First-principles data

transition-state theory on r²SCAN+rVV10 gives aniline adsorbed on bare Cu(100) slab (1.01 nm² surface unit cell) an Arrhenius Ea for molecular desorption at 250 °C of 1.37 eV, a log₁₀ of the Arrhenius prefactor for desorption of the intact molecule, in s⁻¹, at 250 °C of 17.7, a decadic logarithm of the molecular desorption rate constant in s⁻¹ at 150 °C of 1.3, a decadic logarithm of the molecular desorption rate constant in s⁻¹ at 250 °C of 4.4, a decadic logarithm of the molecular desorption rate constant in s⁻¹ at 350 °C of 6.6 and a decadic logarithm of the molecular desorption rate constant in s⁻¹ at 450 °C of 8.0.
r2SCAN gives a magnesium–vacancy defect pair (Mg_Hf–V_O) in HfZrO4 (HZO) in No. 7 (polar orthorhombic, layer-by-layer Hf/Zr ordering on (001), defect charge 0, O site (nearest neighbors: 2 Hf at 2.04–2.13 Å, 1 Zr at 2.17 Å)) (remark: such values missed their lab check, which had only other elements) a Zr 3d binding energy shift relative to defect-free bulk in the initial-state approximation (single atom 3.2 Å from the defect centre) of 0.07 eV and a Zr 3d binding energy shift relative to defect-free bulk in the initial-state approximation (single atom 5.5 Å from the defect centre) of 0.31 eV.